ZnMgO2 (space group Pmc21, no. 26), potassium dopant on a magnesium site (K_{Mg}), atomically ordered alloy, each species in equilibrium with its pure elemental phase by HSE (remark: not checked against measurements) => midgap formation energy 5.17 eV, most stable charge state with the Fermi level at midgap -1 e, defect formation energy of the +1 charge state for EF at the valence band edge 5.71 eV, defect formation energy of the 0 charge state for EF at the valence band edge 6.18 eV, defect formation energy of the -1 charge state for EF at the valence band edge 7.10 eV
rhombohedral LaAlO3 (space group R-3c), Pd on Al's site, with the pure elements as reservoirs by HSE (remark: a hybrid suits this metal reservoir poorly; not checked against measurements) => midgap formation energy 8.45 eV, most stable charge state with the Fermi level at midgap 0.00 e, defect formation energy of the +1 charge state for EF at the valence band edge 5.82 eV, defect formation energy of the 0 charge state for EF at the valence band edge 8.45 eV, defect formation energy of the -1 charge state for EF at the valence band edge 11.40 eV, defect formation energy of the -3 charge state for EF at the valence band edge 19.88 eV
galena (PbS), silicon dopant on a sulfur site (Si_{S}), chemical potentials referenced to the elemental phases by r²SCAN+rVV10 with HSE06 band edges (remark: not checked against measurements) => midgap formation energy 3.27 eV, most stable charge state with the Fermi level at midgap -2 e
Al8SbAs7 (space group F-43m, no. 216), rhodium dopant on an aluminum site (Rh_{Al}), site 16e of an ordered alloy, neighbours 3×As and 1×Sb, ⟨d⟩ = 2.49 Å, all Δμ = 0 (elemental references) by rev-vdW-DF2 with HSE06 band edges (remark: not checked against measurements) => midgap formation energy 2.00 eV, most stable charge state with the Fermi level at midgap 0.00 e